First-principles data

Within DD-PBE0 on HSE06 geometries, a defect pair of Mn replacing Ga and an interstitial Be atom in wurtzite GaN (charge +1, spin 5/2, about Cs symmetry, nucleus: Ga with 4 N at 1.88 to 2.03 Å and 1 Be at 2.27 Å, 3.6 Å from the atom with the most spin, mean of 2 alike) is found to have a quadrupole coupling eQVzz/h of ⁶⁹Ga of 38.1 MHz and a net spin on the atom (in its Voronoi cell) of 0.007 electrons.